Simulation summary

Within HSE06 on r2SCAN geometries, a Ga atom (bonded to 5 O; 3.25 Å from the defect) at interstitial H (charge -1; as H on metal; nearest metals Ga at 1.5 Å, Ga at 2.5 Å, Ga at 2.8 Å, Ga at 3.0 Å and Ga at 3.2 Å) in a-Ga2O3 (remark: such values missed their lab check; a learned potential made the glass; usually not the lowest form at this charge; includes a lasting rearrangement of the glass) is found to have a ⁷¹Ga NMR quadrupolar coupling parameter C_Q of 18.3 MHz.
Within r²SCAN, a Ga atom (bonded to 4 O; 3.62 Å from the defect) at interstitial H (charge +1; as a hydroxyl; nearest metals Zn at 2.4 Å, Ga at 2.4 Å, Zn at 2.5 Å, Zn at 2.7 Å and Ga at 2.9 Å) in amorphous Ga-Zn oxide (Ga:Zn = 1:2) (remark: not checked against measurements; a learned potential made the glass; without the cell's charged background, about 0.2 eV higher per unit of positive charge; with the core hole its sign may differ) is found to have an initial-state Ga 1s core-level binding energy shift relative to the Ga average in the defect-free film of 0.38 eV and a ΔEB(Ga 1s, initial state) with respect to the same site in the defect-free cell of 0.08 eV.
the reaction Ru(dmbd)(CO)3* → Ru(CH3C(CH)C(CH2)CH3)(CO)3* + H* on Ru(0001) precovered with 10.1 H per nm² (1.59 nm² cell, dmbd: 2,3-dimethylbutadiene) was studied in RPBE//rev-vdW-DF2 (remark: a ligand is bound by another atom than usual; the search may have missed a lower arrangement of the layer), where its transition-state energy relative to the adsorbed reactant equals 0.66 eV.
antipolar orthorhombic (Pbca) Hf0.5Zr0.5O2 doped with 6.25 cat.% Sn (clamped to the polar phase's (111) plane at +2% biaxial strain, in its own lowest orientation, one quasi-random Hf15Zr15Sn2O64 cell) was studied in r2SCAN+rVV10, where its mean net Bader charge of Sn equals 2.58 e, its mean net Bader charge of Hf equals 2.73 e, its mean net Bader charge of Zr equals 2.69 e and its mean net Bader charge of O equals -1.35 e.
Within r2SCAN+rVV10, one N2 molecule in amorphous GeSe (at one cell's bottleneck, in a ring of 10 Ge and 6 Se atoms, centred 2.32 Å from the nearest atom of the undisturbed glass, closest contact N to Se 2.79 Å, at the transition state) (remark: a learned potential made the glass) is found to have a net Bader charge on the molecule of -0.17 e, a bond length of the molecule of 1.121 Å, a maximum host-atom displacement of 0.64 Å and a glass-network distortion energy ΔE_dist of 0.41 eV.
Within r²SCAN, Li-doped ZnSe (F-43m, 6.25% of Zn sites substituted, 1.4×10²¹ cm⁻³) (periodic array of neutral dopants, at the undoped r2SCAN lattice, no spin-orbit coupling) (remark: the same calculation in HSE06 missed its lab check) is found to have a calculated Eg(charged) − Eg(neutral) for the undoped host with as many holes in jellium of 0.037 eV, an increase in the optical gap ΔEg,opt (undoped host, equal hole density in jellium) of 0.463 eV, an optical effective mass of the undoped host with the same number of holes in a jellium background of 0.724 m0 and an unscreened plasma energy of the undoped host at the same hole concentration with a jellium background of 1.62 eV.
The reaction Te-O + NH3 → Te-NH2 + H-O of one molecule with one Te-O bond in TeO2 (amorphous) (at one 2.03 Å bond picked as typical, with the attacked Te bonded to 4 O, and the leaving O to 2 Te at an angle of 123° to the bond) was studied in rev-vdW-DF2 on r2SCAN+rVV10 geometries (remark: not checked against measurements; a learned potential made the glass; other bonds change too), where its energy of the molecular precursor state relative to the gas-phase molecule plus the empty glass equals -0.21 eV.
Within PBEsol on HSE06 geometries, C on As's site next to a vacancy of As in zinc-blende GaAs (space group F-43m) (charge -1, spin 1/2, about C1 symmetry, nucleus: Ga with 3 As at 2.50 to 2.65 Å and 1 Ga at 2.84 Å, 3.51 Å from the atom with the most spin) (remark: this charge is never the stable one; the isotropic part lacks core polarization) is found to have an A_iso(⁶⁹Ga) of 194 MHz and an anisotropic part (A∥ − a_iso)/2 of the ⁶⁹Ga hyperfine interaction of 6.67 MHz.
An O atom (neighbours In at 2.06 Å (which has 6 O), In at 2.09 Å (5 O), In at 2.11 Å (6 O); 2.67 Å from the defect) at an O vacancy with one H 3.7 Å away (charge -1; as H on metal; the missing O was bonded to 3 In; the metals nearest to the vacant site are In at 1.9 Å, In at 2.0 Å, In at 2.4 Å, In at 2.7 Å and Zn at 4.0 Å) in In-Zn-O in the amorphous phase (In:Zn at. ratio 5:1) was studied in r²SCAN (remark: such values missed their lab check; a learned potential made the glass; the structure isn't a minimum in HSE06; it may ionize in a larger cell; metals trap two of the electrons, and in HSE06 such forms are almost never as stable as charge +1), where its ¹⁷O quadrupolar coupling constant C_Q equals 3.82 MHz and its EFG asymmetry parameter η equals 0.59.
Within RPBE, BaTiO3 (space group P4mm, #99) (tetragonal perovskite structure, in shear on (010) along [101], other stresses relaxed) (remark: in r2SCAN the structure is unstable, or nearly so, even before it's strained; the structure may change to another form before the highest stress) is found to have a shear component of the Cauchy stress at an imposed shear strain of 38.5% of 7.61 GPa.
The etch step (*CH2)2(*O)SiF + H(g) → (*CH2)(*O)SiHF + *CH2• (H• breaking the Si-C back bond, from the Si side; CH2 in place of two of the site's O neighbours) on silanol-terminated alpha-cristobalite SiO2 (101) surface, 4.9 OH nm⁻², all single silanols (1.63 nm² cell) was studied in HSE06-D3(BJ)//r2SCAN+rVV10 (remark: this method missed its lab check on barriers; semilocal DFT tends to lower or remove radicals' barriers), where its E(TS) − E(adsorbed state) equals 0.79 eV and its overall barrier height, max(Ej − Ei) for state j after state i equals 0.79 eV.
Within r2SCAN ΔSCF, an In atom (neighbours O at 2.07, 2.09, 2.09, 2.16 and 2.24 Å; nearest metal Zn at 2.98 Å; 2.87 Å from the defect) at interstitial H (charge +1; as a hydroxyl; nearest metals Ga at 2.5 Å, In at 2.6 Å, In at 2.6 Å, In at 2.9 Å and In at 3.1 Å) in amorphous InGaZnO_x (In/Ga/Zn molar ratio 5/1/3) (remark: not checked against measurements; a learned potential made the glass; without the cell's charged background, about 0.2 eV higher per unit of positive charge) is found to have a core-electron binding energy shift ΔCEBE of In 3d from the In mean in the defect-free film of 0.21 eV.
Within spin-polarized r2SCAN+rVV10 on geometries relaxed without spin, an MFM capacitor at V = 0 (film: Pca21 Hf0.5Zr0.5O2 (001), both electrodes: TiB2 (0001) with Ti termination) (8 cation planes thick, ordered alloy, AlB2-type TiB2 strained to fit the film, abrupt single-domain model, polarization counted from cubic fluorite, polarized from bottom to top, with one O moved from the film's outermost layer into the electrode at the bottom interface, one per 79 Å², neutral cell) (remark: the same calculation in r2SCAN+rVV10 missed its lab check; includes a change in the film far from the defect) is found to have an O transfer energy from the film into the electrode of 7.53 eV.
Within HSE06 on r2SCAN geometries, amorphous InGaZnO_x (In/Ga/Zn molar ratio 3/2/1) (defect-free) (remark: such values missed their lab check, which had only other elements; a learned potential made the glass) is found to have a ¹¹⁵In ⟨abs(C_Q)⟩ (mean over 8 quenched cells) of 216 MHz, a mean absolute C_Q(¹¹⁵In), min. of 8 quenched samples of 198 MHz, an average magnitude of the ¹¹⁵In quadrupole coupling constant C_Q, highest of 8 melt-quenched structures of 232 MHz and a 1σ quench-to-quench scatter of the mean absolute C_Q of ¹¹⁵In (8 quenched samples) of 14 MHz.
Within DD-RSH-CAM, the Pb_Hf defect in 1T-HfS2 (remark: a lower state may be missing; a charge may not be stable) is found to have an E_ZPL (hole capture, initial charge -1) of 1.04 eV, an E_rel (h⁺ capture at q = -1) of 0.39 eV, an avg. phonon energy (h⁺ capture at q = -1) of 32 meV, a Huang–Rhys factor (lower bound) for hole capture in the -1 charge state of 12.0, a classical barrier ΔEb for non-radiative hole capture in the -1 charge state of 0.28 eV and a peak emission energy Eem for hole capture at charge -1 (if radiative) of 0.65 eV.
Ga on Al's site next to a vacancy of N in wurtzite AlN (space group P63mc) (net spin 1 μB at charge +2 and 0 μB at charge +1) was studied in HSE06 + one-dimensional multiphonon theory (remark: other routes probably dominate; such values missed their lab check badly, and real capture can be far faster), where its hole capture cross section by direct multiphonon emission at room temperature for the defect in charge state +1 equals 2.8e-20 cm², its hole capture cross section by direct multiphonon emission at 150 K for the defect in charge state +1 equals 3.9e-21 cm², its hole capture cross section by direct multiphonon emission at 450 K for the defect in charge state +1 equals 6.4e-20 cm², its direct multiphonon rate coefficient for hole capture at room temperature into the defect with initial charge q = +1 equals 2.6e-13 cm³/s and its thermal activation energy of σp near 300 K, hole capture by the defect in charge state +1 equals 0.06 eV.